La2AlGaO6 in C2/m, no. 12; PBE0 (remark: doubtful: it includes the strain energy of another functional's geometry); energy of mixing from LaGaO3 and LaAlO3 in the Imma structure 3.821 meV/atom